Simulation summary

At the r²SCAN+rVV10 level, one triplet O2 molecule in low-density amorphous SiO2 (most stable site in a single supercell, center 3.15 Å from the nearest unperturbed host atom, shortest guest–host distance d(O–O) = 3.11 Å, static) (remark: the glass is a bond-switching model; the search can miss sites where the gas takes an electron or reacts) shows an overall charge on the molecule by Bader partitioning of -0.01 e, a proportion of the isolated molecule's spin that remains localised on it of 1, a molecular bond length of 1.224 Å, a largest single-atom displacement of the glass network of 0.03 Å and a glass strain energy of 0.00 eV.
At the rev-vdW-DF2 on r²SCAN+rVV10 geometries level, an isolated Nb atom on free-standing Stone-Wales-defected graphene (remark: not checked against measurements) shows a permeation barrier across the sheet, referenced to the landing site of 3.52 eV.
At the r2SCAN level, an O atom (bonded to 3 In and 1 Ga; 2.89 Å from the defect) at an O vacancy holding one H (charge +1; as H on metal; the missing O was bonded to 3 In; nearest metals In at 2.0 Å, In at 2.2 Å, In at 2.5 Å, Ga at 3.4 Å and In at 3.4 Å) in amorphous In-Ga oxide (In:Ga = 1:1) (remark: not checked against measurements; a learned potential made the glass; without the cell's charged background, about 0.2 eV higher per unit of positive charge; with the core hole its sign may differ) shows an initial-state oxygen 1s core-electron binding energy minus its mean value in the film without defects of 0.50 eV and a change in the atom's initial-state O 1s binding energy on introducing the defect of 0.11 eV.
According to HSE06 on r²SCAN geometries, a Ga atom (bonded to 4 O at 1.80 to 2.01 Å) in amorphous In-Ga-Zn oxide (In:Ga:Zn = 1:3:2) (defect-free, quenched sample 4) (remark: such values missed their lab check; a learned potential made the glass) has a NQCC C_Q for Ga-71 of 30.4 MHz.
At the rev-vdW-DF2 level, the reaction Ru(EtCp)(dmpd)(g) + 28 O3(g) → Ru(s) + 14 CO2(g) + 10 H2(g) + 28 O2(g) (dmpd: 2,4-dimethylpentadienyl) (remark: this method missed its lab check, putting depositions too far uphill) shows an electronic reaction energy ΔEr of -91.03 eV, a reaction Gibbs energy at 200 °C with all gaseous species at partial pressures of 1 bar of -107.21 eV, a reaction Gibbs energy at 300 °C with all gaseous species at partial pressures of 1 bar of -110.32 eV and a reaction Gibbs energy at 400 °C with all gaseous species at partial pressures of 1 bar of -113.38 eV.
At the HSE06 level, vacancy-assisted diffusion of substitutional Si on Ge sites in rutile GeO2 (path: the lowest for long-range travel along one line, charge -4) (remark: a rival form or path lies close; not checked against measurements) shows a ΔP_min, lowest principal value of the transition-state elastic dipole tensor less the orientational average of the ground-state one (P > 0 for expansion) of -3.6 eV, a middle principal value of the elastic dipole difference between the transition state and the orientational average of the ground state, positive for expansion of 7.9 eV and a highest principal value of the activation elastic dipole tensor (saddle point minus orientation-averaged ground state, positive for expansion) of 22.3 eV.
According to LAK on r²SCAN geometries, an O atom (bonded to 3 Ga and 1 Zn; to 2 Ga and 1 Zn without the defect; 3.00 Å from the defect) at interstitial H (charge -1; as H on metal; nearest metals Zn at 1.6 Å, Ga at 2.4 Å, Zn at 2.8 Å, Zn at 2.9 Å and Zn at 3.0 Å) in amorphous In-Ga-Zn oxide (In:Ga:Zn = 1:3:6) (remark: such values missed their lab check; a learned potential made the glass; usually not the lowest form at this charge) has a ¹⁷O quadrupolar coupling constant C_Q of -2.77 MHz.
According to transition-state theory on r²SCAN+rVV10 (no better than guessing on published processes), the initial uptake of bis(tert-butylimido)bis(dimethylamido)molybdenum after the inhibitor aniline (100 Pa; a layer with a one-molecule gap in each cell wherever it stays) on uncovered Mo(110) vs. NH2/NH-terminated amorphous Si3N4 (4.3 and 4.3 per nm² respectively) (at 10 Pa precursor) (remark: this method missed its lab check on sticking probabilities; first steps on ideal surfaces, not a film's selectivity; one patch of a glass that a learned potential made; the limits are for a further step that takes 1 s or no time; the slab has a lower form; this approach missed its lab check on selectivity; uptake on Mo(110) is rough) has a lower bound on log10(r_uptake on Mo(110) / r_uptake on Si3N4) at 150 °C of 2.4, a lower bound on log10(r_uptake on Mo(110) / r_uptake on Si3N4) at 250 °C of -0.8, a lower bound on log10(r_uptake on Mo(110) / r_uptake on Si3N4) at 350 °C of -3.0, a maximum log10 ratio of uptake rates, Mo(110) over Si3N4, at 150 °C (upper bound) of 4.6, a maximum log10 ratio of uptake rates, Mo(110) over Si3N4, at 250 °C (upper bound) of 4.5 and a maximum log10 ratio of uptake rates, Mo(110) over Si3N4, at 350 °C (upper bound) of 3.6.
At the r²SCAN with a full core hole level, an O atom (neighbours Zn at 1.89 Å (which has 4 O), Zn at 1.92 Å (4 O), In at 2.04 Å (5 O)) in non-crystalline In–Ga–Zn oxide with [In]:[Ga]:[Zn] = 3:1:2 (defect-free quenched configuration #1, spectral broadening 1 eV, measured ZnO peak used as the energy calibration standard) (remark: such values missed their lab check; a learned potential made the glass) shows an onset energy of the oxygen K-edge NEXAFS spectrum at the 0.25 Mb level of 531.32 eV, a spectral centroid Ec of the oxygen K-edge absorption in the range 528 to 548 eV of 538.81 eV, an E_peak (O K-edge XAS, peak 1 of 4) of 534.7 eV, an absorption peak position E_peak at the O K edge (peak 2 of 4) of 537.3 eV, an O K-edge absorption peak energy (3rd of 4 peaks) of 544.3 eV and a photon energy of the 4th of 4 absorption maxima at the oxygen K edge of 545.9 eV.
At the LC-ωPBE-D3(BJ)/SMD//B3LYP-D4 with no outer waters level, the aqueous conversion of [GeF3(OH)(H2O)2] (octahedral, singlet) to [GeF3(OH)(H2O)] (trigonal bipyramidal, singlet) (balanced by liquid water) (remark: not checked against measurements) shows a standard Gibbs free energy change at 25 °C of -0.8 kJ mol⁻¹.
At the PBE0-D3(BJ)/SMD//B3LYP-D4 with 12 explicit outer waters level, the aqueous equilibrium [Zn(SO4)(H2O)5] + SO4²⁻ ⇌ [Zn(SO4)2(H2O)4]²⁻ + H2O (ligand, in any protonation state: sulfate) (remark: the same calculation in ωB97M-V/SMD missed its lab check; the method's mean absolute error on like measurements is 2.2 log units) shows a log10 of the stability constant at 25 °C of 2.0.
At the HSE06 level, Ge on S's site in 2H-MoS2 (space group P63/mmc) shows a (0/−) thermodynamic transition level above the valence band edge of 0.21 eV, a (0/−) thermodynamic transition level below the conduction band edge of 1.24 eV, a (−/2−) thermodynamic transition level above the valence band edge of 1.01 eV and a (−/2−) thermodynamic transition level below the conduction band edge of 0.43 eV.
According to transition-state theory on rev-vdW-DF2//r²SCAN+rVV10, the reaction O-H* + MoCl5 → O-MoCl4* + HCl at a full inhibitor layer of bis(dimethylamino)dimethylsilane (bound by SiMe2(NMe2)2 + H* → SiC4H12N* + C2H7N; 1.4 per nm²) on Cu2O(100) model of the Cu native oxide, with 5.6 bridging OH sites per nm² (at a gas pressure of 10 Pa, in a 1.43 nm² simulation cell) (remark: not checked against measurements; an unconfirmed saddle; with estimated vibrations) has an Ea(from adsorbed state, 400 °C) in the Arrhenius rate law of 0.70 eV, a lg(k/s⁻¹) for the reaction starting from the adsorbed state, 400 °C of 7.9, a log10 of the backward rate constant (s⁻¹) at 400 °C of 6.7 and a log10 of the reactive sticking probability at 400 °C of 0.0.
At the HSE06-D3(BJ)//r²SCAN+rVV10 level, the etch reaction CuCl(s) + CNCH3(g) → CuCl(CNCH3)(g) of crystalline CuCl (space group F-43m) (remark: only r2SCAN+rVV10 has a lab check's verdict) shows an overall energy of reaction per atom etched of 0.25 eV.
At the transition-state theory on r²SCAN+rVV10 with PBEsol's prefactor level, a lone molybdenum adatom at a close-packed step on Mo(110) whose edge has titanium in every second site (remark: this method missed its lab check on barriers; the adatom is metastable, as it's lower once it enters or rearranges the surface; the program warned about an electronic state; the slab's magnetism may be an artefact; the added element's arrangement is assumed) shows a Γ_hop per path on the terrace at 25 °C of 2.2 s⁻¹, a Γ_hop per path on the terrace at 100 °C of 570 s⁻¹, a Γ_hop per path on the terrace at 250 °C of 310000 s⁻¹ and a Γ_hop per path on the terrace at 400 °C of 1e+07 s⁻¹.
According to ωB97M(2) with measured sublimation enthalpies and rev-vdW-DF2's formation energy of the solid, the gas-to-solid reaction forming one MoSi2(s) from Mo(C6H6)2(g) and 2 SiH2I2(g), with 2 C6H6(g) and 4 HI(g) as by-products (remark: the same calculation in ωB97M-V missed its lab check) has a reaction enthalpy at 298 K of -0.46 eV.